Q: What does DFT-PBE give for FeMgO$_{2}$ (iron magnesium oxide) in C2/m (remark: not the ground state)?
A: The net magnetic moment μ is 0.00 μB/atom.

Task: estimate the DFT-HSE06 result for Pb2TiRuO6 in I4/m (-1.6% uniaxial strain along [001]).
Answer: net magnetic moment μ 0.20 μB/atom

Q: What does LAK give for Fe2Pd3Ag3 in P4mm (on the lattice of Fe2Co3Ag3)?
A: The net magnetic moment μ is 0.93 μB/atom.

Task: estimate the BLYP result for Sr2CdFeO4 in I4/mmm (-2.4% biaxial strain in the (100) plane, other dimensions held).
Answer: net magnetic moment μ 0.34 μB/atom

Q: What does HSEsol give for Ni$_{3}$SeO$_{6}$ in R3 (remark: not the ground state)?
A: The net magnetic moment μ is 0.60 μB/atom.

Q: What does vdW-DF2 give for NaVO$_{2}$ (sodium vanadium oxide) in C2/m?
A: The net magnetic moment μ is 0.00 μB/atom.

Q: What does DFT-PBEsol give for intermetallic MnCoPd$_{6}$ in P4/mmm?
A: The net magnetic moment μ is 0.95 μB/atom.

Q: What does HSEsol give for Ba$_{2}$Mn$_{3}$As$_{2}$O$_{2}$ in I4/mmm (in the unit cell of Ba$_{2}$Zn$_{3}$As$_{2}$O$_{2}$)?
A: The net magnetic moment μ is 1.57 μB/atom.